Crystal	Symmetry	System	Method	Remark	Result
ZrU3S4Se4	Pm, No. 6	-	HSE12s	doubtful: it includes the strain energy of another functional's geometry	mixing enthalpy with respect to Pnma USSe and Pnma ZrSSe 12.08 meV per atom
(10-10)-oriented Nb2CuAl3 surface	P6_3/mmc, No. 194	13.3-Å-thick slab	DFT (LDA)	doubtful: it includes the strain energy of another functional's geometry	surface energy σ 2.33 J/m²